DFT results

formula & method & change in zero-point energy upon adsorption [eV] & net Bader charge of the adsorbate [e] & change in work function due to adsorption of one adsorbate per 1.47 nm² [eV] & highest harmonic wavenumber of the adsorbate [cm^-1] \\
\hline
Al(CH$_{3}$CH(CH$_{2}$)CH$_{3}$)F$_{2}$ adsorbed on the Al-terminated (110) surface of D0₂₃ ZrAl$_{3}$ & rev-vdW-DF2 & -0.02 & -1.11 & 0.00 & 3003 \\